Calculated properties

- VO2 (#5), (001) slab: r²SCAN E_surf 0.58 J m⁻²
- Rb2Mg(H2P2O7)2·2H2O (#2): r²SCAN+rVV10 bulk elastic modulus 25 GPa
- Al2CaO4 (#11): derived from r²SCAN and from AFQMC on cohesion (with the RPA's size correction) E_coh/V (AFQMC) 0.601 eV/Å³
- ScBC (Cmcm): r²SCAN net magnetic moment μ 0.00 Bohr magnetons per atom
- chalcopyrite MgSiAs2: diffusion Monte Carlo on cohesion (with LDA's fixed nodes) diffusion Monte Carlo cohesive energy 3.42 eV/atom
- orthorhombic TiY2O5: r²SCAN net magnetic moment μ 0.00 Bohr magnetons per atom
- alacranite (As8S9) (#13), (100) slab: r²SCAN+rVV10 E_surf 0.16 J m⁻²
- Fe5Ge2 (#166), double counting: fixed, bands: pbesol, kelvin: 600: PBEsol+DMFT at 600 K with a fixed double counting, paramagnetic charge gap of the paramagnetic DMFT solution 0.0 eV, largest long-lived local moment along one axis in paramagnetic DMFT 2.34 Bohr magnetons, maximum root-mean-square z component of the instantaneous local moment in DMFT 2.60 Bohr magnetons
- Sb3Te2Se (#164): rev-vdW-DF2 D_calc 6.24 g/cc, energy relative to the most stable decomposition products 3 meV atom⁻¹, Fermi-level density of states 0.02 per eV per atom
- Sn5GaMn6Zr (#187): r²SCAN+DMFT at 600 K with a fixed double counting percentage of magnetic-ion-derived states at the poorer edge of the DMFT gap Eg, reported as 0 if Eg is zero or set by a wide band 0.00 %
- UCo5 (F-43m): r²SCAN maximum magnetic moment on an individual atom 1.96 Bohr magnetons, magnetization 0.76 T, absolute DOS spin polarization at EF 83 %
- Al3Co3Si4 (#229): r²SCAN formation energy -0.35 eV/atom